{"compound": "thermal ALD of W on W(110) using WCl6 and (CH3)2NNH2", "system": "doses: 10 Pa for 2 s then 100 Pa for 10 s, with 5 s purges", "method": "a mean-field microkinetic model on optB88-vdW//rev-vdW-DF2 (worse than guessing on published processes)", "remark": "this model missed its lab check; saturation is unsure, as dense layers rebuild the surface; no growth of W, with solid WCl3 favoured; that may be false, as this functional puts deposition too far uphill", "net W GPC at 200 °C [atoms/nm²]": 0.00}